DFT results

r²SCAN predicts that Sc5Bi2 (Cmcm, orthorhombic) has a distance between the nearest scandium and bismuth atoms of 2.99 angstrom and a minimum Sc–Sc interatomic distance of 3.05 angstrom.
r²SCAN+rVV10 gives SmAuBi2 (P4/nmm) a distance between the nearest gold and bismuth atoms of 2.97 angstrom, a minimum Bi–Bi interatomic distance of 3.25 angstrom and a distance between the nearest samarium and gold atoms of 3.27 angstrom.
r²SCAN+U predicts that Rb2CeCuF8 (P-1, triclinic) has a distance between the nearest copper and fluorine atoms of 1.85 angstrom, a distance between the nearest cerium and fluorine atoms of 2.15 angstrom and a distance between the nearest rubidium and fluorine atoms of 2.77 angstrom.
r²SCAN predicts that Cu7In (Fm-3m, cubic) has a minimum Cu–Cu interatomic distance of 2.62 angstrom and a distance between the nearest copper and indium atoms of 2.62 angstrom.
r²SCAN+rVV10 predicts that RbAgCuBr6 (Cm) has a distance between the nearest copper and bromine atoms of 2.35 angstrom, a distance between the nearest silver and bromine atoms of 2.50 angstrom and a distance between the nearest rubidium and bromine atoms of 3.52 angstrom.
r²SCAN predicts that Sr2Rh4InBi3 (P-4m2, tetragonal) has a distance between the nearest rhodium and bismuth atoms of 2.67 angstrom, a distance between the nearest rhodium and indium atoms of 2.71 angstrom and a distance between the nearest strontium and bismuth atoms of 3.52 angstrom.
r²SCAN+rVV10 predicts that CsAuAsS3 (C2/m, monoclinic) has a distance between the nearest arsenic and sulfur atoms of 2.10 angstrom, a distance between the nearest gold and sulfur atoms of 2.29 angstrom and a distance between the nearest cesium and sulfur atoms of 3.61 angstrom.
r²SCAN gives LiMnAlH6 (P21/c) a distance between the nearest manganese and hydrogen atoms of 1.62 angstrom, a distance between the nearest aluminum and hydrogen atoms of 1.77 angstrom and a distance between the nearest lithium and hydrogen atoms of 1.92 angstrom.
r²SCAN predicts that Y2Rh3PtGe4 (P-4m2, tetragonal) has a distance between the nearest rhodium and germanium atoms of 2.39 angstrom, a distance between the nearest platinum and germanium atoms of 2.51 angstrom and a distance between the nearest yttrium and rhodium atoms of 3.16 angstrom.
r²SCAN predicts that La3Mg3Pd2Au (P-62m, hexagonal) has a distance between the nearest magnesium and gold atoms of 2.79 angstrom, a distance between the nearest magnesium and palladium atoms of 3.04 angstrom and a distance between the nearest lanthanum and palladium atoms of 3.14 angstrom.
r²SCAN predicts that V3RhC (C2/m, monoclinic) has a distance between the nearest vanadium and carbon atoms of 1.94 angstrom and a distance between the nearest vanadium and rhodium atoms of 2.52 angstrom.
r²SCAN+U predicts that K3LiPu2O9 (P-3m1, trigonal) has a distance between the nearest plutonium and oxygen atoms of 1.92 angstrom, a distance between the nearest lithium and oxygen atoms of 2.24 angstrom and a distance between the nearest potassium and oxygen atoms of 2.88 angstrom.